First-principles data

As2CaO8Sn (C2/m), (11-2) facet, O-terminated, with O beneath
functional: DFT-r2SCAN
γ_surf: 0.72 J m⁻²